Computed values

Formula & System & Method & Remark & Change in work function on coating (the step in the vacuum level, with no band bending) [eV] \\
\hline
bare tetragonal SrTiO3(001), TiO2-ended & ordered monolayer of the amine C18H39N (R-NH2 → RNH2*, R = octadecyl), 3.3 molecules per nm², 1 per cell & rev-vdW-DF2 & this kind of calculation missed its lab check; such changes were mostly too negative & -2.09 \\